Computed values

At the MS-PBEl level, neutral antisite Mo on the Zr sublattice (8-fold site) in Zr3MoRh2 (P4/mmm, No. 123) (24-atom host supercell, chemical potentials taken from the elemental phases) (remark: doubtful: it includes the strain energy of another functional's geometry) shows a formation energy of 2.86 eV.
According to PBEsol, a neutral Pb monovacancy in La5Pb3S (P63/mcm, No. 193) (36-atom host supercell, chemical potentials taken from the elemental phases) has a formation energy of 2.80 eV.
At the MACE-MPA-0 (machine-learned potential) level, a neutral Ba vacancy in BaCu (R-3m) (28-atom cell, Ba-rich) shows a formation energy of 1.42 eV.
At the MACE-MPA-0 (machine-learned potential) level, a neutral P vacancy in BaThP2O8 (C2/c) (48-atom cell, from the pure elements) shows a formation energy of 11.54 eV.
According to vdW-DF3-opt2, neutral antisite Ge on the Ti sublattice (next to 4 Ge and 1 Si) in Ti2V2GeSi (P4mm, No. 99) (24-atom host supercell, chemical potentials taken from the elemental phases) has a formation energy of 3.44 eV.
At the HSE06 level, a neutral As monovacancy in NaZr2AsTe2 (R-3m, No. 166) (24-atom host supercell, chemical potentials taken from the elemental phases) (remark: doubtful: it includes the strain energy of another functional's geometry) shows a formation energy of 4.29 eV.
According to PET-OMat-S (machine-learned potential), a neutral Ta monovacancy in Ta2Rh3Ni3 (Pmmm, No. 47) (32-atom host supercell, chemical potentials taken from the elemental phases) has a formation energy of 3.47 eV.
At the MACE-MPA-0 (machine-learned potential) level, a neutral native Ca interstitial in CaYZn10 (Pmmm, No. 47) (24-atom host supercell, chemical potentials taken from the elemental phases) shows a formation energy of 2.31 eV.
According to PET-OMat-S (machine-learned potential), a neutral Ni monovacancy (next to 2 Ni and 6 Sn) in Ni3Sn4 (R-3m, No. 166) (Sn-rich environment, 28 atoms per supercell) has a formation energy of 0.46 eV.
According to MACE-MPA-0 (machine-learned potential), a neutral Zn monovacancy (site 1 of 3) in Sr4Zn3Ga (Pmm2, No. 25) (32-atom host supercell, chemical potentials taken from the elemental phases) (remark: doubtful: it relaxed to a cell whose proportions differ from the given one's by over 8%) has a formation energy of 0.70 eV.
According to HSE06, a neutral Hf vacancy in HfTi2C (Cmmm) (36-atom cell, from the pure elements) (remark: doubtful: it includes the strain energy of another functional's geometry) has a formation energy of 5.38 eV.
According to r2SCAN, a neutral Te-on-As antisite (site 2 of 2) in La6BiAs3Te2 (P-1) (36-atom cell, from the pure elements) has a formation energy of 0.16 eV.
According to PBEsol, a neutral S monovacancy (5-fold site) in Sn2Ge3S2Se3 (Cm, No. 8) (50-atom host supercell, chemical potentials taken from the elemental phases) (remark: doubtful) has a formation energy of 1.91 eV.
According to PET-OMat-S (machine-learned potential), a neutral N monovacancy (site 2 of 3) in Ga2Al4N3P3 (Cm, No. 8) (24-atom host supercell, chemical potentials taken from the elemental phases) has a formation energy of 3.22 eV.
At the PBEsol level, a neutral native Ge interstitial in CaRh2Ge2 (I4/mmm, No. 139) (25-atom host supercell, chemical potentials taken from the elemental phases) shows a formation energy of 3.42 eV.
At the PET-MAD-S 1.6 (machine-learned potential) level, a neutral Ra vacancy in Ra2ScWO6 (Fm-3m) (40-atom cell, from the pure elements) shows a formation energy of 3.11 eV.